DFT results

Crystal	System	Method	Remark	Binding energy of the Mo 3d5/2 photoemission line (zero at the Fermi level, calibrated using one measured line) [eV]	Molybdenum 3d5/2 core-electron binding energy shift (ΔCEBE) from the same level in the substrate [eV]	Mo 3d5/2 XPS shift due to initial-state effects, measured from the substrate's own peak [eV]	Final-state term of ΔEB(Mo 3d5/2) relative to the substrate peak [eV]
adsorbate-free Mo(110)	surface Mo atom (bonded to 10 Mo, and to Cl of the adsorbate; level with the adsorbate-free surface's top heavy atom; one of 6 alike) beside reacted SiHCl3 (split into SiH (on Mo) and 3 × Cl (on Mo)), coverage 0.89 per nm²	r2SCAN ΔSCF on r2SCAN+rVV10 geometries	its lab check passed, but had no case like this; other products may be lower	227.72	-0.17	-0.04	-0.13